Simulation summary

Calculations on rhombohedral GaLaN in R-3m, No. 166 with r²SCAN yield a wavelength at the reflectance minimum of 410 nm and a R_min at the reflectivity dip of 33 %. Calculations on rhombohedral ScMgS2 in R-3m, No. 166 with r²SCAN yield a wavelength at the reflectance minimum of 560 nm and a R_min at the reflectivity dip of 10 %.